Compound; Symmetry; Case; Functional; Remark; Result
Al4AsSb3; I-42m; Pb substituting for Al, 25% Pb; DFT (PBE); -; theoretical gap between filled and empty levels 0.000 eV
beta-Mn2V2O7; C2/m; Fe substituting for Mn, 1 in 6; HSE06 hybrid DFT; not the ground state; "theoretical gap between filled and empty levels 0.979 eV; net spin moment of the cell 29 μB; largest spin moment on one atom 4.065 μB"
SiGe; Imm2; N substituting for Ge, under -1% of biaxial strain in the (001) plane ({100} on the underlying tetragonal axes), 1 in 16; GFN1-xTB (tight binding); -; theoretical gap between filled and empty levels 0.000 eV
PdSeS; P212121; -; optB88-vdW; -; theoretical gap between filled and empty levels 0.000 eV
ordered Sn0.2Si0.8C; R3m; P-for-C substitution (site 5 of 5), substitution level 1/15; DFT (PBE); -; theoretical gap between filled and empty levels 0.000 eV
Sn4GeSeTe4; R3m; Sb substituting for Te (site 3 of 4), 25% Sb; DFT (PBE); -; theoretical gap between filled and empty levels 0.000 eV
WMoTe4; P-6m2; neutral Te vacancy (next to 3 W), 24-atom cell; optB88-vdW; -; theoretical gap between filled and empty levels 0.145 eV
GeCSi10; P1; Mg-for-Si substitution (site 7 of 10), substitution level 1/30; r2SCAN meta-GGA; -; theoretical gap between filled and empty levels 0.000 eV
Ti2ZrPb3O9; Pmm2; Ag-for-Pb substitution (site 2 of 2), substitution level 1/6; HSEsol; -; "theoretical gap between filled and empty levels 1.712 eV; net spin moment of the cell 1 μB; largest spin moment on one atom 0.394 μB"
Ga4P2AsSb; R3m; Sn-for-Sb substitution, substitution level 1/4; r2SCAN meta-GGA; doubtful: the moment doesn't fit the electron count, so bands are partly filled on this k-mesh; theoretical gap between filled and empty levels 0.000 eV
Sn2GeSSe5; -; Sb-for-Sn substitution (next to 2 S and 4 Se) in a sheet, substitution level 1/6; r2SCAN meta-GGA; -; theoretical gap between filled and empty levels 0.000 eV
ordered CoGe0.125Si0.875; R3; Ni-for-Co substitution (site 4 of 4), substitution level 1/16; mBJ; -; theoretical gap between filled and empty levels 0.000 eV
Ag3Ca3P2As; P3; neutral Ag self-interstitial, 27 atoms per supercell; DFT-LDA; -; theoretical gap between filled and empty levels 0.000 eV
ordered Sn0.125Si0.375Ge0.5; Amm2; Bi-for-Ge substitution (next to 4 Si), 25% bismuth-substituted, -2.4% equibiaxial strain in (010) ∥ cubic {110}; AM05; -; theoretical gap between filled and empty levels 0.000 eV
ordered Sc0.25In0.75N; Pm-3m; C-for-N substitution (next to 4 In and 2 Sc), 12.5% C-doped; DFT (PBE); -; theoretical gap between filled and empty levels 0.000 eV
ordered W0.75Mo0.25O3; P4; neutral vacant W site (site 3 of 3), 32 atoms per supercell; DFT (PBE); -; theoretical gap between filled and empty levels 0.000 eV